First-principles data

- MnAg$_{2}$ in P4/nmm: GGA-PBEsol (remark: not the ground state) theoretical density 9.671 g/cc, average distance from each atom to its closest neighbor 2.721 angstrom, cell parameter a 2.816 angstrom, c lattice constant 11.72 angstrom, average distance from the Mn site to its 12 nearest neighbors 2.721 angstrom
- Zr$_{3}$S$_{2}$Se$_{2}$Te$_{2}$ in C2/m: r2SCAN+D3(BJ) theoretical density 5.129 g/cc, average distance from each atom to its closest neighbor 2.661 angstrom, cell parameter a 14.87 angstrom, b lattice parameter 3.795 angstrom, c lattice constant 8.976 angstrom, cell angle beta (conventional cell) 106.3 °
- BiAuF$_{6}$ in Fm-3m: r²SCAN theoretical density 5.329 g/cc, average distance from each atom to its closest neighbor 2.146 angstrom, cell parameter a 8.654 angstrom, average distance from the Bi site to its 6 nearest neighbors 2.187 angstrom
- RuIr$_{2}$Ag in P3m1: r²SCAN theoretical density 16.67 g/cc, average distance from each atom to its closest neighbor 2.664 angstrom, cell parameter a 2.735 angstrom, c lattice constant 9.123 angstrom, average distance from the Ir site to its 12 nearest neighbors 2.734 angstrom
- KNaIn$_{2}$I$_{2}$Br$_{2}$ in P2/m: HSE theoretical density 3.777 g/cc, average distance from each atom to its closest neighbor 3.321 angstrom, cell parameter a 8.336 angstrom, b lattice parameter 4.709 angstrom, c lattice constant 8.424 angstrom, cell angle beta (conventional cell) 110.3 °
- β-GaN: r²SCAN theoretical density 6.077 g/cc, average distance from each atom to its closest neighbor 1.951 angstrom, cell parameter a 4.506 angstrom, d$_{min}$(Ga–any atom) 1.951 angstrom [measured: density 6.095 g/cm³ (zincblende), a = 4.504 Å (zincblende)]
- RhIn$_{6}$ in P4/mmm: r²SCAN theoretical density 7.867 g/cc, average distance from each atom to its closest neighbor 2.899 angstrom, cell parameter a 4.586 angstrom, c lattice constant 7.945 angstrom, average distance from the Rh site to its 8 nearest neighbors 2.761 angstrom
- NaLiAu$_{2}$F$_{8}$ in C2/m: r²SCAN theoretical density 5.642 g/cc, average distance from each atom to its closest neighbor 1.949 angstrom, cell parameter a 9.276 angstrom, b lattice parameter 6.489 angstrom, c lattice constant 7.165 angstrom, cell angle beta (conventional cell) 128.2 °
- BaCa$_{3}$Pd in Pm-3m: r²SCAN theoretical density 3.105 g/cc, average distance from each atom to its closest neighbor 3.138 angstrom, cell parameter a 5.796 angstrom, average distance from the Ca site to its 2 nearest neighbors 2.898 angstrom
- La$_{5}$ScIn$_{2}$N$_{2}$ in I4/mmm: r²SCAN theoretical density 6.480 g/cc, average distance from each atom to its closest neighbor 2.657 angstrom, cell parameter a 7.258 angstrom, c lattice constant 9.701 angstrom, mean separation ⟨d⟩ between scandium and its 2 closest neighbors 2.174 angstrom, mean separation ⟨d⟩ between lanthanum and its 2 closest neighbors 2.598 angstrom
- TaPd$_{2}$Al in Cmmm: r²SCAN theoretical density 11.60 g/cc, average distance from each atom to its closest neighbor 2.661 angstrom, mean separation ⟨d⟩ between tantalum and its 12 closest neighbors 2.872 angstrom
- LaHfPt$_{2}$Ge$_{2}$ in P-3m1: GGA-PBEsol theoretical density 12.11 g/cc, average distance from each atom to its closest neighbor 2.691 angstrom, cell parameter a 4.353 angstrom, c lattice constant 7.130 angstrom, average distance from the Hf site to its 12 nearest neighbors 2.901 angstrom
- Hf$_{2}$NiGa$_{3}$ in R-3m: r²SCAN theoretical density 11.01 g/cc, average distance from each atom to its closest neighbor 2.657 angstrom, cell parameter a 5.172 angstrom, c lattice constant 12.20 angstrom, average distance from the Ga site to its 6 nearest neighbors 2.565 angstrom
- TaZn$_{2}$Al in P4/mmm: r²SCAN theoretical density 9.435 g/cc, average distance from each atom to its closest neighbor 2.749 angstrom, cell parameter a 3.888 angstrom, c lattice constant 3.943 angstrom, average distance from the Ta site to its 12 nearest neighbors 2.762 angstrom
- InB$_{3}$Sb$_{2}$As$_{2}$ in Cm: r²SCAN theoretical density 5.856 g/cc, average distance from each atom to its closest neighbor 2.211 angstrom, cell parameter a 12.34 angstrom, b lattice parameter 3.587 angstrom, c lattice constant 7.010 angstrom, cell angle beta (conventional cell) 98.97 °
- SrCdC2N4 in R-3m, 1 + 1 superlattice: GGA-PBEsol theoretical density 3.895 g/cc, average distance from each atom to its closest neighbor 1.548 angstrom, cell parameter a 3.733 angstrom, c lattice constant 29.68 angstrom, mean separation ⟨d⟩ between cadmium and its 6 closest neighbors 2.425 angstrom, mean separation ⟨d⟩ between strontium and its 6 closest neighbors 2.549 angstrom